cubic SrSi2, barium-for-strontium substitution (BaSr), substitution level 1/16; r²SCAN; substitutional energy 0.02 eV